crystal & system & functional & remark & result \\
\hline
amorphous AlOF & ligand transfer F* + AlCl(CH3)2 → CH3* + AlFCl(CH3), which hands CH3 to a top Al atom (originally bonded to 4 F and 2 O), 1.39 nm² cell & HSE06-D3(BJ)//r²SCAN+rVV10 & not checked against measurements; one site of one small amorphous model; other bonds change too; the starting site has a lower form & energy of adsorption before the reaction step (negative if bound) -1.78 eV \\
(100) surface of β-ZrF$_4$ with one ZrF$_4$ unit added & ligand transfer F* + Hhfac → hfac* + HF, which hands hfac to the added Zr atom (originally bonded to 6 F), periodic surface cell, 1.54 nm² in area & RPBE//r²SCAN+rVV10 & not checked against measurements & energy of adsorption before the reaction step (negative if bound) 0.04 eV; E$_{rxn}$, isolated reactants to isolated products 0.24 eV; reaction energy before product desorption, relative to the separated reactants 1.06 eV \\
alpha-cristobalite SiO$_2$ (101) surface, single silanol coverage 4.9 /nm² & reaction O-SiH2(NEt2)* + H2O → O-SiH2(OH)* + HNEt2 (co-reactant's ligand exchange; following O-H* + SiH2(NEt2)2 → O-SiH2(NEt2)* + HNEt2; the grafted Si is bonded to one O of the surface), slab model with a 1.63 nm² lateral cell & HSE06-D3(BJ)//r²SCAN+rVV10 & not checked against measurements & energy of adsorption before reaction, with negative values for bound states -0.70 eV; energy of reaction between isolated reactants and isolated products -0.21 eV; ΔE$_{rxn}$ from the separated reactants to the separated products, at the most favourable site found -0.45 eV; reaction energy ΔE, separated reactants → adsorbed products (before desorption) -1.11 eV; desorption energy of the gaseous product 0.90 eV \\
Cl/Si(001)-(2×1), Cl-covered everywhere but the reaction site & reaction B2H6(g) → BH3* + BH3(g) (dissociative adsorption) at the two atoms of one dimer (bare Si and bare Si), slab model with a 2.36 nm² lateral cell & r²SCAN+rVV10 & not checked against measurements & energy of adsorption before reaction, with negative values for bound states -0.46 eV; energy of reaction between isolated reactants and isolated products -0.16 eV \\